rhombohedral GaAl3As4 (gallium aluminum arsenide) [R3m], -3% (0001) biaxial strain, out-of-plane dimension fixed | CHGNet 0.3.0 (machine-learned potential) | strain energy 14.45 meV per atom | half-trace of the in-plane stress tensor (compression negative) -3.446 GPa